- NiPt₃Co₂ [No. 164]: DFT (PBEsol) net moment 0.87 μB per atom
- ZnPdRhFe [No. 216], (110) surface, 8.4 Å slab: DFT (PBEsol) net moment 0.99 μB per atom